First-principles data

r²SCAN predicts that the HoMoO4Cl (31-1) surface [C2/m] has a surface energy σ of 0.48 J/m^2.
r²SCAN+rVV10 gives the La13Ga12 (001) surface [Immm] a surface energy σ of 0.40 J/m^2.
r²SCAN gives the (001) surface of LaBi10AuTa4O28 [P1] (remark: perhaps lowered by a distortion) a surface energy σ of 0.68 J/m^2.
r²SCAN predicts that the SrNiO3 (001) surface [Pnma] (treated as non-magnetic) has a surface energy σ of 0.77 J/m^2.
r²SCAN gives the (103) surface of TaPt2 [Pnma] a surface energy σ of 2.30 J/m^2.
r²SCAN predicts that the Nb38WO40 (120) surface [P4] has a surface energy σ of 1.66 J/m^2.
r²SCAN+rVV10 gives the (130) surface of BaAuInS3 [Cmcm] a surface energy σ of 0.38 J/m^2.
r²SCAN+rVV10 predicts that the (0001) surface of Ga2S3 [P321] has a surface energy σ of 0.11 J/m^2.